Within r2SCAN+rVV10, Na<sub>2</sub>Si<sub>2</sub>S<sub>5</sub> [Cmcm, orthorhombic] is found to have an incompressibility of 24 GPa.
Within r2SCAN+rVV10, IrRhSe<sub>3</sub> [P2<sub>1</sub>/c, monoclinic] is found to have an incompressibility of 147 GPa.
Ir<sub>3</sub>Ba<sub>4</sub>O<sub>10</sub> [Cmce, orthorhombic] was studied in r²SCAN, where its incompressibility equals 108 GPa.
Ni<sub>3</sub>CuO<sub>4</sub> [I4/mcm, tetragonal] was studied in r2SCAN+U+rVV10, where its incompressibility equals 209 GPa.